ZrYC2 (space group P4/mmm), keeping the YZrN2 lattice by HISS -> mean density of states in a window of roughly ±0.2 eV centred on E_F 0.361 states/eV per atom, Fermi velocity averaged over the Fermi surface 7.365 10⁵ m/s
B20 PtAl (space group P213), +0.75% shear strain between [110] and [001] by r2SCAN+SOC -> mean density of states in a window of roughly ±0.2 eV centred on E_F 0.190 states/eV per atom, energy difference ΔE with respect to the unstrained lattice 0.207 meV/atom, stress in shear 0.608 GPa
Zr3Lu (space group Pmm2) by DFT-r2SCAN (remark: doubtful: the average over energy may be far from the value at the Fermi level itself, and can even change the other way) -> mean density of states in a window of roughly ±0.2 eV centred on E_F 0.808 states/eV per atom, Fermi velocity averaged over the Fermi surface 2.795 10⁵ m/s
ZnIrNb (space group Cmcm) by DFT-r2SCAN -> mean density of states in a window of roughly ±0.2 eV centred on E_F 0.452 states/eV per atom
MoTi3CN (space group Imm2) by rev-vdW-DF2 -> mean density of states in a window of roughly ±0.2 eV centred on E_F 0.500 states/eV per atom
Sc3BC3 (space group P4/mmm) by MS-B86bl -> mean density of states in a window of roughly ±0.2 eV centred on E_F 0.284 states/eV per atom
Al3CuNi4 (space group P4/mmm) by HSE12s -> mean density of states in a window of roughly ±0.2 eV centred on E_F 0.299 states/eV per atom
SrIrFeB2 (space group I-4m2) by DFT-r2SCAN -> mean density of states in a window of roughly ±0.2 eV centred on E_F 0.600 states/eV per atom, DOS spin polarization near E_F -76.76 %, largest atomic spin magnetic moment 1.357 μB
VWAl (space group I4mm) by AM05 -> mean density of states in a window of roughly ±0.2 eV centred on E_F 0.608 states/eV per atom, Fermi velocity averaged over the Fermi surface 3.080 10⁵ m/s
AuCu2La (space group P4/mmm) by DFT-PBEsol -> mean density of states in a window of roughly ±0.2 eV centred on E_F 0.615 states/eV per atom, Fermi velocity averaged over the Fermi surface 4.684 10⁵ m/s, Hill shear modulus 7.12 GPa, aggregate Young's modulus Y (VRH) 20.73 GPa, elastic stiffness coefficient c11 103.5 GPa, elastic stiffness coefficient c12 89.16 GPa
PtGeSTe (space group C2/m) by DFT-r2SCAN -> mean density of states in a window of roughly ±0.2 eV centred on E_F 0.579 states/eV per atom
AgInSe2 (space group R-3m), +1.5% uniaxial strain along [1-100] by DFT (LDA) -> mean density of states in a window of roughly ±0.2 eV centred on E_F 0.197 states/eV per atom, Fermi velocity averaged over the Fermi surface 3.857 10⁵ m/s, energy difference ΔE with respect to the unstrained lattice 1.045 meV/atom, uniaxial normal stress (compression negative) 1.122 GPa